Computed values

Calculations on the reaction O-H* + Ta(NtBu)(NMe2)3 → O-Ta(NHtBu)(NMe2)3* (Ta(NtBu)(NMe2)3 = (tert-butylimido)tris(dimethylamido)tantalum) at a full inhibitor layer of (dimethylamino)trimethylsilane (bound by SiMe3(NMe2) + H* → SiC3H9* + C2H7N; 0.7 per nm²) on methylated amorphous SiO₂ with 2.8 × 10¹⁴ Si-CH₃/cm² and 1.4 × 10¹⁴ OH/cm² (SiOCH model) (10 Pa gas pressure, 1.45 nm² cell) with transition-state theory on r2SCAN+rVV10 (remark: not checked against measurements; one patch of a glass that a learned potential made; the product can fall back, so it assumes a further step that takes 1 s; the slab may have a lower form; with estimated vibrations) yield a log10(net TOF / s⁻¹) at 150 °C, without competing reactions of -3.9, a log10(net TOF / s⁻¹) at 250 °C, without competing reactions of -5.4 and a log10(net TOF / s⁻¹) at 350 °C, without competing reactions of -7.4.